First-principles data

| crystal | symmetry | system | method | near-Fermi-level density of states (DOS, window half-width ≈ 0.4 eV) [states/eV per atom] |
|---|---|---|---|---|
| HfTaSi | Pnma | - | TPSS | 0.498 |
| TiTaNbCo9 | P4mm | +2.4% biaxial strain in (001), no Poisson relaxation | PBE | 1.193 |
| AuInI4 | R-3m | - | r2SCAN | 0.779 |
| B7N6P | I-4m2 | - | PBEsol | 0.031 |